Calculated properties

Task: estimate the PBEsol result for SnPt5Sb in P4/mmm, No. 123 (remark: without LO-TO splitting).
Answer: highest optical phonon frequency at Γ 204 cm^-1

Task: estimate the SevenNet-0 (machine-learned potential) result for Ru3Nb2La in P4/mmm, No. 123 (ε_biax = +2.4% in the (100) plane) (remark: without LO-TO splitting).
Answer: highest optical phonon frequency at Γ 194 cm^-1

Q: What does r2SCAN+rVV10 give for LiReCl6 in C2/m (remark: without LO-TO splitting)?
A: The highest optical phonon frequency at Γ is 379 cm^-1.

Task: estimate the HISS result for SnNi3N in Pm-3m, No. 221 (ε_biax = +1.5% in the (111) plane) (remark: without LO-TO splitting).
Answer: highest optical phonon frequency at Γ 566 cm^-1

Task: estimate the r2SCAN result for CaRbSbBr6 in P312, No. 149 (remark: without LO-TO splitting).
Answer: highest optical phonon frequency at Γ 212 cm^-1

Task: estimate the PBEsol result for Cu2BaO2 in I41/amd, No. 141 (strained +6.75% in shear between [001] and [100]) (remark: without LO-TO splitting).
Answer: highest optical phonon frequency at Γ 612 cm^-1

Q: What does PBEsol give for cubic TaKO3 ([110] axis strained uniaxially by +0.5%) (remark: without LO-TO splitting)?
A: The highest optical phonon frequency at Γ is 533 cm^-1.
Experiment gives unstrained TaKO3 (cubic perovskite, Pm-3m) a highest zone-centre phonon of 838 cm⁻¹ (232 K, infrared reflectance).

Q: What does r2SCAN give for Ta2Hf2GeSi in P4mm (remark: without LO-TO splitting)?
A: The highest optical phonon frequency at Γ is 386 cm^-1.

Task: estimate the HISS result for Pt2ScSi2 in I4/mmm, No. 139 (at the lattice parameters of ScNi2Si2) (remark: without LO-TO splitting).
Answer: highest optical phonon frequency at Γ 776 cm^-1

Q: What does PBEsol give for ordered Sr2Sb0.5As0.5 in P4/mmm, No. 123 (remark: without LO-TO splitting)?
A: The highest optical phonon frequency at Γ is 143 cm^-1.

Q: What does PET-OMat-S (machine-learned potential) give for Ga5PBi3Sb in Imm2, No. 44 (remark: without LO-TO splitting)?
A: The highest optical phonon frequency at Γ is 275 cm^-1.

Q: What does r2SCAN give for ordered Mg0.5Zn0.5Se0.75Te0.25 in C2, No. 5 (at the lattice parameters of Cd2Zn2Se3Te) (remark: without LO-TO splitting)?
A: The highest optical phonon frequency at Γ is 274 cm^-1.

Q: What does PBEsol give for SnIn2CdN4 in I-42m, No. 121 (at the lattice parameters of CdIn2GeN4) (remark: without LO-TO splitting)?
A: The highest optical phonon frequency at Γ is 685 cm^-1.

Task: estimate the r2SCAN result for CuPtW in P4/nmm, No. 129 (ε_biax = +1% in the (110) plane) (remark: without LO-TO splitting).
Answer: highest optical phonon frequency at Γ 224 cm^-1

Q: What does PBEsol give for Al2InLuO6 in P-3m1, No. 164 (remark: without LO-TO splitting)?
A: The highest optical phonon frequency at Γ is 791 cm^-1.

Q: What does r2SCAN+rVV10 give for SnFBr in C2/m (remark: without LO-TO splitting)?
A: The highest optical phonon frequency at Γ is 323 cm^-1.